DFT results

When InGaAsP (Pmm2) is calculated with MS2 (remark: doubtful: it includes the strain energy of another functional's geometry), the enthalpy of formation is -0.28 eV atom⁻¹.

We ran PET-MAD-S 1.6 (machine-learned potential) on Al<sub>2</sub>Ga<sub>3</sub>InAs<sub>6</sub> (Cm) and found that its enthalpy of formation is -0.47 eV atom⁻¹.

When HfSi<sub>5</sub>C<sub>6</sub> (P3m1) is calculated with DFT (PBE), the enthalpy of formation is -0.17 eV atom⁻¹.

We ran SCAN on a sheet of InSb<sub>3</sub>Te<sub>6</sub> (remark: doubtful: it includes the strain energy of another functional's geometry) and found that its enthalpy of formation is -0.12 eV atom⁻¹.

We ran PET-MAD-S 1.6 (machine-learned potential) on Al<sub>2</sub>GaScN<sub>4</sub> (P2/m) and found that its enthalpy of formation is -1.31 eV atom⁻¹.

We ran MACE-MPA-0 (machine-learned potential) on Bi2ScAlO6 (P4/mmm) and found that its enthalpy of formation is -2.19 eV atom⁻¹.

We ran PET-MAD-S 1.6 (machine-learned potential) on Cd<sub>2</sub>As<sub>3</sub>I (C2/c) and found that its enthalpy of formation is -0.34 eV atom⁻¹.

We ran r2SCAN+SOC on Ti<sub>2</sub>ZrNbSi<sub>8</sub> (Amm2) (remark: doubtful: it includes the strain energy of another functional's geometry) and found that its enthalpy of formation is -0.53 eV atom⁻¹.